With r2SCAN+U, we obtain for orthorhombic GdFeO3 a mean Bader charge (Gd) of 2.16 e, a mean Bader charge (Fe) of 1.89 e and a mean Bader charge (O) of -1.35 e.
With r2SCAN+rVV10, we obtain for rocksalt EuTe a mean Bader charge (Eu) of 1.40 e and a mean Bader charge (Te) of -1.40 e.
Calculations on NaBa4Ga2B8O18Br3 (space group No. 102) with r2SCAN yield a mean Bader charge (Na) of 0.90 e, a mean Bader charge (Ba) of 1.65 e, a mean Bader charge (Ga) of 1.98 e, a mean Bader charge (B) of 2.42 e, a mean Bader charge (O) of -1.58 e and a mean Bader charge (Br) of -0.77 e.
With r2SCAN, we obtain for Rb2PbSi2O7 (space group No. 15) a mean Bader charge (Rb) of 0.86 e, a mean Bader charge (Pb) of 2.34 e, a mean Bader charge (Si) of 3.31 e and a mean Bader charge (O) of -1.53 e.
With r2SCAN+rVV10, we obtain for La8As3NTe4 (space group No. 166) a mean Bader charge (La) of 1.57 e, a mean Bader charge (As) of -1.80 e, a mean Bader charge (N) of -1.89 e and a mean Bader charge (Te) of -1.33 e.
With r2SCAN, we obtain for YZrCu (space group No. 129) a mean Bader charge (Y) of 1.38 e, a mean Bader charge (Zr) of 0.89 e and a mean Bader charge (Cu) of -2.27 e.
With r2SCAN, we obtain for CuInSn4 (space group No. 15) a mean Bader charge (Cu) of -0.28 e, a mean Bader charge (In) of 0.14 e and a mean Bader charge (Sn) of 0.04 e.
Calculations on Ti2In (space group No. 63) with r2SCAN yield a mean Bader charge (Ti) of 0.61 e and a mean Bader charge (In) of -1.21 e.
Calculations on GaCrRuO6 (space group No. 102) with r2SCAN+U yield a mean Bader charge (Ga) of 2.05 e, a mean Bader charge (Cr) of 2.09 e, a mean Bader charge (Ru) of 2.21 e and a mean Bader charge (O) of -1.06 e.
With r2SCAN, we obtain for Ca2ZnGa2 (space group C2/m) a mean Bader charge (Ca) of 1.34 e, a mean Bader charge (Zn) of -0.53 e and a mean Bader charge (Ga) of -1.08 e.
Calculations on CaMgAuIn (space group C2/m) with r2SCAN yield a mean Bader charge (Ca) of 1.37 e, a mean Bader charge (Mg) of 1.08 e, a mean Bader charge (Au) of -2.25 e and a mean Bader charge (In) of -0.20 e.
With r2SCAN, we obtain for ScRu4Sn3 (space group I4/mmm) a mean Bader charge (Sc) of 1.56 e, a mean Bader charge (Ru) of -0.81 e and a mean Bader charge (Sn) of 0.56 e.
With r2SCAN, we obtain for SrGaF6 (space group R-3m) a mean Bader charge (Sr) of 1.78 e, a mean Bader charge (Ga) of 2.20 e and a mean Bader charge (F) of -0.66 e.
With r2SCAN, we obtain for BaPdAuIn (space group R3m) a mean Bader charge (Ba) of 1.31 e, a mean Bader charge (Pd) of -0.74 e, a mean Bader charge (Au) of -0.93 e and a mean Bader charge (In) of 0.36 e.
Calculations on BaNiAs (space group P213) with r2SCAN yield a mean Bader charge (Ba) of 1.22 e, a mean Bader charge (Ni) of -0.24 e and a mean Bader charge (As) of -0.99 e.
Calculations on Ba2YCu5S6 (space group No. 12) with r2SCAN yield a mean Bader charge (Ba) of 1.47 e, a mean Bader charge (Y) of 1.99 e, a mean Bader charge (Cu) of 0.41 e and a mean Bader charge (S) of -1.17 e.
With r2SCAN+rVV10, we obtain for AuAsSe (space group P21/c) a mean Bader charge (Au) of -0.08 e, a mean Bader charge (As) of 0.35 e and a mean Bader charge (Se) of -0.27 e.
Calculations on Na3AgH4 (space group Pmn21) with r2SCAN yield a mean Bader charge (Na) of 0.83 e, a mean Bader charge (Ag) of -0.04 e and a mean Bader charge (H) of -0.61 e.
Calculations on BaSn5Te6 (space group No. 12) with r2SCAN+rVV10 yield a mean Bader charge (Ba) of 1.36 e, a mean Bader charge (Sn) of 0.70 e and a mean Bader charge (Te) of -0.81 e.
With r2SCAN, we obtain for MgCrRu2 (space group No. 123) a mean Bader charge (Mg) of 1.57 e, a mean Bader charge (Cr) of 0.84 e and a mean Bader charge (Ru) of -1.21 e.
With r2SCAN, we obtain for CaSnB2S6 (space group No. 148) a mean Bader charge (Ca) of 1.57 e, a mean Bader charge (Sn) of 1.71 e, a mean Bader charge (B) of 1.80 e and a mean Bader charge (S) of -1.15 e.
Calculations on HfCoP (space group No. 62) with r2SCAN yield a mean Bader charge (Hf) of 1.63 e, a mean Bader charge (Co) of -0.26 e and a mean Bader charge (P) of -1.38 e.
Calculations on MgCrTi(PO4)3 (space group No. 161) with r2SCAN+U yield a mean Bader charge (Mg) of 1.80 e, a mean Bader charge (Cr) of 2.01 e, a mean Bader charge (Ti) of 2.48 e, a mean Bader charge (P) of 3.91 e and a mean Bader charge (O) of -1.50 e.
Calculations on ScCo2B6 (space group Immm) with r2SCAN yield a mean Bader charge (Sc) of 1.70 e, a mean Bader charge (Co) of 0.24 e and a mean Bader charge (B) of -0.36 e.
With r2SCAN, we obtain for BiZnO3 (space group No. 2) a mean Bader charge (Bi) of 2.23 e, a mean Bader charge (Zn) of 1.36 e and a mean Bader charge (O) of -1.20 e.
Calculations on C12H4B2Br2Cl4 (space group No. 15) with r2SCAN+rVV10 yield a mean Bader charge (C) of -0.20 e, a mean Bader charge (H) of 0.10 e, a mean Bader charge (B) of 1.98 e, a mean Bader charge (Br) of -0.62 e and a mean Bader charge (Cl) of -0.19 e.
Calculations on LaAuGaAl2 (space group No. 44) with r2SCAN yield a mean Bader charge (La) of 1.48 e, a mean Bader charge (Au) of -2.37 e, a mean Bader charge (Ga) of -0.47 e and a mean Bader charge (Al) of 0.68 e.
Calculations on La3Ge3Si (space group No. 44) with r2SCAN yield a mean Bader charge (La) of 1.31 e, a mean Bader charge (Ge) of -1.07 e and a mean Bader charge (Si) of -0.72 e.
With r2SCAN, we obtain for Ni4ZnSi (space group C2/m) a mean Bader charge (Ni) of -0.22 e, a mean Bader charge (Zn) of 0.30 e and a mean Bader charge (Si) of 0.59 e.
Calculations on Ca3Pt8Cu (space group No. 160) with r2SCAN yield a mean Bader charge (Ca) of 1.43 e, a mean Bader charge (Pt) of -0.58 e and a mean Bader charge (Cu) of 0.30 e.
With r2SCAN, we obtain for LaIrPN (space group No. 129) a mean Bader charge (La) of 1.73 e, a mean Bader charge (Ir) of -0.51 e, a mean Bader charge (P) of 0.77 e and a mean Bader charge (N) of -1.99 e.
With r2SCAN, we obtain for ZrNbMo (space group No. 107) a mean Bader charge (Zr) of 0.96 e, a mean Bader charge (Nb) of 0.01 e and a mean Bader charge (Mo) of -0.97 e.